PBEsol predicts that BaGa2Sn3 [P6/mmm] (remark: doubtful) has a density of states within about 0.2 eV of the Fermi energy of 0.459 states/eV per atom. PBEsol predicts that CrIr3 [Pm-3m] (+1% uniaxial strain along [111]) has a density of states within about 0.2 eV of the Fermi energy of 0.717 states/eV per atom, an avg. Fermi velocity v_F of 5.600 10⁵ m/s, a DOS spin polarization near E_F of 40.82 %, a maximum site-projected spin moment of 1.656 Bohr magnetons, a total energy per atom referenced to zero strain of 2.850 meV per atom and an applied uniaxial stress (σ > 0 for tension) of 6.693 GPa. HSE06 predicts that Sc2SbS [P-6m2] has a density of states within about 0.2 eV of the Fermi energy of 0.369 states/eV per atom and an avg. Fermi velocity v_F of 5.184 10⁵ m/s. HSE06 predicts that ZnInCd3 [Cm] has a density of states within about 0.2 eV of the Fermi energy of 0.369 states/eV per atom. r²SCAN predicts that Ba2Ag2In [Immm] has a density of states within about 0.2 eV of the Fermi energy of 0.649 states/eV per atom, a polarization-averaged intraband plasma energy of 3.387 eV and a (ρλ)_avg over directions of 20.18 10⁻¹⁶ Ω m². LDA+SOC gives HfNb2Te6 [P-31m] a density of states within about 0.2 eV of the Fermi energy of 0.667 states/eV per atom. LDA predicts that NiAu4Cu [P4/mmm] has a density of states within about 0.2 eV of the Fermi energy of 0.459 states/eV per atom. HSE06 gives La2ZnGa3Al4 [P-4m2] a density of states within about 0.2 eV of the Fermi energy of 0.361 states/eV per atom. PBEsol gives PdSi2 [Fm-3m] (on the lattice of NiSi2) a density of states within about 0.2 eV of the Fermi energy of 0.284 states/eV per atom and an avg. Fermi velocity v_F of 5.972 10⁵ m/s. r2SCAN+rVV10+SOC predicts that YPdIn [P-62m] has a density of states within about 0.2 eV of the Fermi energy of 0.627 states/eV per atom. r2SCAN+SOC predicts that YTiRuAg [P4mm] (on the lattice of YScRuAg) has a density of states within about 0.2 eV of the Fermi energy of 0.817 states/eV per atom and an avg. Fermi velocity v_F of 3.000 10⁵ m/s. rev-vdW-DF2 gives Cu2Sb-type manganese aluminum germanide [P4/nmm] a density of states within about 0.2 eV of the Fermi energy of 0.609 states/eV per atom, a DOS spin polarization near E_F of -45.14 % and a maximum site-projected spin moment of 1.793 Bohr magnetons. Experimentally, it has an ordered moment of 1.7 μB (Cu2Sb type, for Mn, M(I) site).